Simulation summary

Task: estimate the harmonic transition-state theory on RPBE//rev-vdW-DF2 result for the transfer of one hydrogen atom from AlH(CH3)2* to the surface, leaving Al(CH3)2*, on I-modified Al3Sc(111) (Al/Sc-terminated, 5.2 preadsorbed I/nm²) (lateral cell area: 1.16 nm²) (remark: any barrier to entering the layer is left out).
Answer: base-10 logarithm of the reaction probability per incident gas molecule at 300 °C, if not blocked by the layer -5.2

Q: What does harmonic transition-state theory on optB88-vdW//rev-vdW-DF2 give for the reaction N2O* → NO* + N* on Ru(0001) precovered with 4.9 C2H5 per nm² (1.02 nm² cell) (remark: the same calculation in rev-vdW-DF2 missed its lab check on clean surfaces' barriers; the layer has a lower arrangement that the search missed; the layer rearranges into a higher form than its reference, and a lower one may exist; the search may have missed a lower arrangement of the layer; any barrier to entering the layer is left out)?
A: The base-10 logarithm of the reaction probability per incident gas molecule at 300 °C, if not blocked by the layer is 0.0.